Simulation summary

Compound  Space group  Functional  Remark  net magnetization [μ_B/atom]
LaMg4Al2 intermetallic  Cmmm, no. 65  DFT (r2SCAN)  -  0.0
potassium tin telluride KSnTe2  I4/mcm, no. 140  DFT (r2SCAN)  -  0.0
monoclinic InGaO3  -  r2SCAN+rVV10  -  0.0
ZnTeO4  P2/c  r2SCANh  -  0.0
TiNb7  I4/mmm  DFT (r2SCAN)  -  0.0
K2Cu2GeSe4  Ibam, no. 72  r2SCAN+rVV10  -  0.0
titanium oxide Ti4O  Pm-3m, no. 221  DFT (r2SCAN)  -  0.0
Ca16RuSi7O32  Cm  r2SCAN0  -  0.0
ordered Mg0.25Cd0.5Zn0.25Te  I-4, no. 82  HSE06+D3  -  0.0
Mg2SnSiN4  I-42m  DFT (r2SCAN)  -  0.0
ZnGeO3 (zinc metagermanate)  Pnma, no. 62  hybrid DFT (HSE06)  -  0.0
Hf4Zn2O  C2/m  DFT (r2SCAN)  -  0.0
YCu intermetallic  Pm-3m, no. 221  r2SCAN+rVV10  -  0.0
Li2Ho2Zn15  R-3m  r2SCAN+rVV10  4f moments left out  0.0
Cu16Zn7BeGe8S32  P-42m, no. 111  r2SCANh  -  0.0
PdZnIn intermetallic  Cmcm, no. 63  DFT (r2SCAN)  -  0.0